With r²SCAN, we obtain for Al₄As₄CdS (R3m) an εs of 10. Calculations on Ruddlesden-Popper Ba₂O₄Sn ([110] axis strained uniaxially by +1%) with PBEsol yield an εs of 21. With LDA, we obtain for Cs2RbRhF6 (R-3) an εs of 8. Calculations on AsF₆NaRb₂ (Fm3̄m) with r²SCAN+D3(BJ)-ATM yield an εs of 9.